As substituting for Se in freestanding pentagonal-structured monolayer PdSe2
functional: dielectric-dependent range-separated hybrid r²SCAN
remark: such values missed their lab check
ε(0/+1) − E_v: 0.37 eV
donor ionization energy (0/+1): 2.43 eV
charge-state transition energy E(+1/0) on the absolute vacuum scale: -5.93 eV
acceptor ionization energy (-1/0): 1.68 eV
E_c − ε(-1/0): 1.12 eV
charge-state transition energy E(0/-1) on the absolute vacuum scale: -4.62 eV

cubic indium sesquioxide, gadolinium at the indium position (Gd_In), C2 site of the In sublattice, no net charge, 1x10^20 defects per cm^3
functional: PBEsol (partly with r²SCAN force constants) + T-matrix and Boltzmann transport
remark: the same calculation in r2SCAN missed its lab check
average rate of phonon scattering by defects at 0.5 THz from bond-stiffness changes alone: 0.0045 ns⁻¹
average rate of phonon scattering by defects at 1 THz from bond-stiffness changes alone: 0.072 ns⁻¹
average rate of phonon scattering by defects at 1.5 THz from bond-stiffness changes alone: 0.40 ns⁻¹
average rate of phonon scattering by defects at 2 THz from bond-stiffness changes alone: 1.8 ns⁻¹
average rate of phonon scattering by defects at 3 THz from bond-stiffness changes alone: 11 ns⁻¹
average rate of phonon scattering by defects at 4 THz from bond-stiffness changes alone: 8.1 ns⁻¹

atomic I adsorbed on Al-terminated θ-CuAl2(001) precovered with 21.9 Cu per nm², 1.46 nm² cell
functional: rev-vdW-DF2
remark: the surface itself rearranges; the layer rearranges into a lower form than its reference; the layer is metastable
shortest adsorbate-to-substrate I–Cu bond distance: 2.60 angstrom

non-crystalline In-Ga oxide of metal composition In:Ga = 1:5, O atom (neighbours Ga at 1.83 Å (which has 4 O), Ga at 1.95 Å (5 O), In at 2.07 Å (4 O); 2.74 Å from the defect) at an O vacancy (charge +2; the missing O was bonded to 1 In and 2 Ga; nearest metals Ga at 2.2 Å, Ga at 2.4 Å, Ga at 2.8 Å, Ga at 2.8 Å and In at 2.9 Å)
functional: LAK with a full core hole on r²SCAN geometries
remark: such values missed their lab check; a learned potential made the glass
O K-edge NEXAFS onset shift referenced to the same atom without the defect: 0.07 eV
defect-induced shift of the same atom's O K-edge absorption centroid: 0.02 eV

dissociation of adsorbed Ir(acac)(CO)2 into Ir(CO)2* and acac* on iridium(111) bearing a CO precoverage of 5.6 nm⁻², 1.61 nm² cell, acac: acetylacetonate
functional: RPBE//rev-vdW-DF2
remark: DFT didn't follow the whole path; the reactant is unbound in this method, so this means little
forward activation barrier from the adsorbed reactant: 1.86 eV

monoclinic zirconium oxide in #14, platinum at the zirconium position (Pt_Zr), total magnetic moment 1 μB for q = -1 and 0 μB for q = -2, metastable configuration at q = -2
functional: HSE06 hybrid DFT
remark: one charge is never the lowest (negative U); the host also self-traps holes; such barriers missed their lab check, and real ones can be far lower
classical hole trapping barrier from configuration-coordinate potential energy curves, defect charge -2 before capture: 1.67 eV
Marcus hole-capture barrier, q = -2: 1.39 eV

Co(0001) (clean surface), ordered monolayer of the alcohol C10H5F17O (R-OH → RO* + ½ H2, R = 1H,1H,2H,2H-perfluorodecyl), packing density 3.17 molecules/nm², 1 per supercell
functional: rev-vdW-DF2
remark: not checked against measurements; uncertain by about 0.2 μB
change in spin moment of the ferromagnetic slab upon adsorption: 0.0 μB per molecule

bulk Ni in Fm-3m, etch reaction Ni(s) + CO(g) → Ni(CO)(g)
functional: r²SCAN+rVV10
remark: not checked against measurements
energy of the overall reaction per atom removed: 2.71 eV

otherwise unpassivated Si(001)-(2×1), reaction SiHCl2* → SiCl2* + H* (decomposition of an adsorbed fragment; the group's H moves to a surface Si atom that is three or more bonds from its site, and its Si atom bonds to a surface Si atom that is bonded to its site) at neighbouring atoms of two dimers in one row (Si-SiHCl2 and Si-H), slab model with a 2.36 nm² lateral cell
functional: RPBE//r²SCAN+rVV10
remark: not checked against measurements; the reference surface isn't in its lowest form; the reference surface relaxed to a lower form
reaction energy: -0.81 eV
ΔE_r to the product at the lowest-energy site found: -0.75 eV

gaseous SbCl3(NH3), name: amminetrichloroantimony
functional: binary-encounter-Bethe (BEB) theory on G0W0 levels//ωB97X-D3(BJ)
remark: not checked against measurements
position of the maximum in the electron ionisation cross-section: 66 eV

aminated monoclinic HfO2(001), with 3.8 bridging NH2 and 3.8 bridging OH per nm², then modified (added HF: 0.9 per nm²), recoil ejection of F from the surface, momentum imparted along the outward normal to F lying 1.60 Å below the uppermost atom and held to the surface by 2 F-Hf bonds, 1.06 nm² surface cell at 0 K
functional: r2SCAN meta-GGA
⟨d(F-Hf)⟩ to the surface before the kick: 2.15 angstrom
q_Bader of the kicked F (before the kick): -0.77 e
mean Bader charge on the bonded Hf neighbors before the kick: 2.64 e

α-quartz silicon dioxide, fluorine–vacancy complex (F_O–V_O), total magnetic moment 1 μB for q = +2 and 0 μB for q = +1, metastable configuration at q = +1
functional: HISS
remark: one charge is never the lowest (negative U); the pair isn't bound at some charges
mass-weighted atomic displacement between the relaxed +2 and +1 charge states: 3.72 amu^½ Å
max. atomic displacement, +2/+1: 0.56 angstrom

the reaction AlH(CH3)2* → Al(CH3)2* + H* on Al/Ni-terminated NiAl(110) precovered with 7.5 Cl per nm², 0.94 nm² cell
functional: rev-vdW-DF2
remark: this method missed its lab check on clean surfaces' barriers; the layer rearranges into a higher form than its reference, and a lower one may exist; the saddle has no imaginary mode on a rigid slab; the saddle is mainly another motion than the bond's breaking
forward activation barrier from the adsorbed reactant: 0.12 eV
reverse reaction barrier with respect to separately adsorbed products: 0.34 eV

interstitial H near the interface of SiO2 on GaN(1-100), 3.3 Å into the amorphous SiO2 from interface 1, bonded to 1 O at charge +1, bonded to 1 Si at charge -1, Fermi level at the VBM of GaN, against H2 molecules
functional: HSE06 hybrid DFT
remark: one site in one model; not checked against measurements
formation energy, charge state 0: 2.42 eV
formation energy, charge state -1: 4.02 eV

a-InGaZnO (In:Ga:Zn = 1:3:6), Zn atom (with a share of the trapped electrons; neighbours O at 2.00, 2.06 and 2.12 Å; nearest metal Ga at 2.55 Å; 2.35 Å from the defect) at interstitial H (charge -1; as a hydroxyl; nearest metals Ga at 2.3 Å, Zn at 2.3 Å, Zn at 2.6 Å, Zn at 2.7 Å and Zn at 2.8 Å)
functional: r2SCAN meta-GGA
remark: such values missed their lab check; a learned potential made the glass; metals trap two of the electrons, and in HSE06 such forms are almost never as stable as charge +1
C_Q(⁶⁷Zn): -20.8 MHz
asymmetry parameter of the nuclear quadrupole interaction: 0.46

non-crystalline In-Zn oxide of metal composition In:Zn = 1:2, In atom (bonded to 5 O; 3.35 Å from the defect) at an O vacancy holding one H (charge -1; as H on metal; the missing O was bonded to 5 Zn; nearest metals Zn at 1.8 Å, Zn at 1.9 Å, Zn at 2.1 Å, Zn at 2.2 Å and Zn at 2.3 Å)
functional: r2SCAN meta-GGA
remark: not checked against measurements; a learned potential made the glass; it may ionize in a larger cell; metals trap two of the electrons, and in HSE06 such forms are almost never as stable as charge +1; without the cell's charged background, about 0.2 eV higher per unit of positive charge; with the core hole its sign may differ
initial-state In 1s core-level binding energy shift relative to the In average in the defect-free film: -0.03 eV
initial-state In 1s core-level binding energy shift relative to the same atom in the defect-free structure: -0.04 eV

Al(C2H5)Cl2* → AlCl2* + C2H5* on Al/Ru-terminated RuAl(110)
functional: optB88-vdW//rev-vdW-DF2
remark: the same calculation in rev-vdW-DF2 missed its lab check
forward activation barrier from the adsorbed reactant: 0.45 eV
energy of the activated complex relative to the reactant in the gas phase: -1.90 eV

α-aluminium oxide in #167, nickel interstitial defect (Ni_i), charge +3, spin 1/2, about Ci symmetry, nucleus: O with 4 Al at 1.89 to 2.09 Å and 1 Ni at 1.98 Å, 1.98 Å from the atom with the most spin, mean of 2 alike
functional: r²SCAN on HSE06 geometries
remark: in a test radical the isotropic part was over 25% off the all-electron value
¹⁷O A_iso: -54.5 MHz
¹⁷O anisotropic hfi parameter (A∥ − a)/2: -21.4 MHz

initially clean Al(100) after adsorption of 12.6 Br atoms per nm², removal of one surface atom as AlBr3(g), periodic surface cell, 1.27 nm² in area
functional: rev-vdW-DF2//r²SCAN+rVV10
remark: not checked against measurements; a rebuilt layer, which a real surface needn't reach; an upper bound
ΔE_removal at the most favorable site found, with any ligands drawn from the surface: 0.70 eV

ScI3 adsorbed on the mixed aluminum/scandium-terminated (111) face of Al3Sc already carrying 16.4 aluminum adatoms per square nanometer, slab area 1.16 × 10⁻¹⁴ cm² per cell
functional: RPBE//rev-vdW-DF2
remark: the same calculation in rev-vdW-DF2 missed its lab check on clean surfaces; the surface itself rearranges
E_ad (negative = bound): -2.04 eV
E_ads − E_ads(clean surface), positive if weaker: 0.17 eV

Ru(0001)-(2×2) with 0.25 ML of O in hcp sites, C atom (bonded to H and C, and to 2 Ru of the surface; one of 2 alike) of intact adsorbed C2H2, adsorbed at an areal density of 0.99/nm²
functional: RPBE ΔSCF on r²SCAN+rVV10 geometries
remark: not checked against measurements
C 1s CLS (ref. C bonded to H and C in gaseous C2H2, work function of the adsorbate-free surface added): -2.81 eV

a-InGaZnO (In:Ga:Zn = 3:1:1), O atom (bonded to 2 In and 1 Ga; 3.60 Å from the defect) at an O vacancy holding one H (charge +1; as H on metal; the missing O was bonded to 2 In and 2 Zn; nearest metals Zn at 1.7 Å, Zn at 1.8 Å, In at 2.5 Å, In at 2.7 Å and Zn at 3.6 Å)
functional: r2SCAN meta-GGA
remark: such values missed their lab check; a learned potential made the glass
¹⁷O QCC (C_Q): 6.04 MHz
asymmetry parameter of the nuclear quadrupole interaction: 0.28

bare (111)-oriented Rh, band of the symmetric C-H stretch of CH3 bonded to O (one mode per cell) at the reacting site before the step OMe* + H* → MeOH (earlier: MeOH dissociates at a bond to H), computational cell 1.0 nm² in area
functional: GGA-PBEsol
remark: such values missed their lab check in r2SCAN+rVV10
harmonic vibrational frequency: 2932 cm⁻¹

uncoated rutile-phase SnO2(110), ordered monolayer of the amine C12H27N (R-NH2 → RNH2*, R = dodecyl), packing density 4.66 molecules/nm², 2 per supercell
functional: optB88-vdW on rev-vdW-DF2 geometries
remark: not checked against measurements; sensitive to the slab's thickness; not every molecule is bonded to the surface
monolayer formation energy per molecule from the uncoated substrate and the vapor (negative values favorable): -2.69 eV